Simulation summary

GGA-PBEsol run on amorphous SiO2 surface carrying 4.1 × 10¹⁴ OH/cm², band of the C-C stretch of CH bonded to two C (mixed with the bend of CH bonded to two C; the 3rd highest in wavenumber of 4 such; one mode per cell) at the reacting site after the step O-H* + SiPh(OMe)3 → O-SiPh(OMe)2* + MeOH, 1.5 nm² cell (remark: not checked against measurements; one small patch, and a learned potential made the glass; the product may have lower forms; rough, from few k-points) finished: IR intensity per cell summed over both in-plane directions = 2.4 km/mol